First-principles data

[one-shot HSE06 on r²SCAN+rVV10 orbitals and geometries] a free-standing (001) film of 6 cation layers cut from polar orthorhombic (Pca21) ZrO2, polar axis c, 1×2 cell, with 2 × (OH⁻ added on the positive face and H⁺ added on the negative face), doped with 1 N for O and 1 F for O per 53 Å² cell, dopants in the middle layers (remark: not checked against measurements; sensitive to the arrangement of H; the k-mesh can miss a band edge): ionization energy at the positive polar face = 6.82 eV, ionization energy (IE) at the face with negative polarization charge = 6.04 eV, E_vac − E_CBM at the positive polar face = 2.25 eV, E_ea (negatively polarised face) = 1.47 eV, theoretical E_g (counting any surface states) = 4.57 eV